Simulation summary

1. orthorhombic SrPd2AsP3 [Imm2], (010) biaxial strain, ε = -0.8%: HSE06 volume per atom 19.9 Å3/atom
2. tetragonal Mg2SnGeP4 [I-4]: HSE03 (remark: doubtful) CBM effective mass 0.40 m_0
3. ZrSnSSe3, sheet, -1% uniaxial strain in its plane, at right angles to a shortest lattice vector: HSE06 ionization energy 6.50 eV
4. orthorhombic tridymite (silica) [C2221]: HSE06 longest Si bond length in the first coordination shell 1.609 Å
5. monoclinic Fe5Co2 [C2/m]: PBEsol+SOC mean density of states in a window of roughly ±0.2 eV centred on EF 0.708 states/eV per atom, largest atomic spin magnetic moment 2.532 μB, maximum on-site orbital magnetic moment (absolute value) 0.076 μB
6. trigonal AlSnO3 [P-31m]: r²SCAN lattice parameter a 4.971 Å, cell parameter along the c axis 6.459 Å, mass density 4.654 g/cm^3, average nearest-neighbor distance 1.912 Å
7. monoclinic C4H9NO4Se [Pc], under 4 GPa: r²SCAN directionally averaged hole effective mass (harmonic mean) 1.462 m_0
8. monoclinic tantalum pentoxide [C2/m]: mBJ median optical transition energy 9.449 eV
9. trigonal HfNb3Si2C6 [P3m1], fixed HfTi3Si2C6 cell: r²SCAN average nearest-neighbor distance 1.961 Å, mean distance between the niobium site and the 4 closest atoms 2.047 Å
10. tetragonal V2CoIrSi2 [P-4m2], +2% uniaxial deformation along [110]: GGA-PBEsol theoretical bandgap energy 0.15 eV
11. rock-salt vanadium nitride, under 16 GPa: HSE06 mean density of states in a window of roughly ±0.2 eV centred on EF 0.579 states/eV per atom, average Fermi velocity 6.415 10⁵ m/s
12. monoclinic C3BrN [P21/m]: PBEsol+D3(BJ) theoretical bandgap energy 3.68 eV